Computed values

* corundum-type In2O3 (R-3c), (0001) surface, 9.7 Å film: DFT-LDA EA 5.60 eV [measured: In2O3 (Ia-3): electron affinity = 4.5 eV]